Simulation summary

| Crystal | Space group | Functional | Remark | Energy of formation [eV/atom] | experiment |
|---|---|---|---|---|---|
| orthorhombic Ga4PAs2Sb | #25 | HSE06 | doubtful: it includes the strain energy of another functional's geometry | -0.40 | - |
| orthorhombic In3Ga3NAs5 | #25 | PBEsol | - | -0.13 | - |
| monoclinic TiTe3 | #11 | r²SCAN | doubtful: it includes the strain energy of another functional's geometry | -0.56 | - |
| cubic Ta4C3O | #221 | LDA | doubtful: it includes the strain energy of another functional's geometry | -0.86 | - |
| orthorhombic Pt5IrGe2Si | #38 | LDA | - | -0.39 | - |
| trigonal Be3ZnS3Se | #156 | MACE-MPA-0 (machine-learned potential) | - | -0.89 | - |
| tetragonal Tl2SBr5Cl | #107 | PET-OMAD-S (machine-learned potential) | - | -0.52 | - |
| tetragonal Cu4As | #87 | r²SCAN | - | 0.06 | - |
| rhombohedral Ba2Al3Ag | #166 | TPSS | doubtful: it includes the strain energy of another functional's geometry | -0.19 | - |
| α-ZrSi | #62 | optPBE-vdW | - | -0.87 | formation enthalpy = -37 kcal/mol, or -0.802 eV/atom (FeB type, 298 K) |
| cubic TiCu2Zn | #225 | PBEsol | - | -0.19 | - |
| tetragonal K2RbPS4 | #121 | r²SCAN | - | -1.13 | - |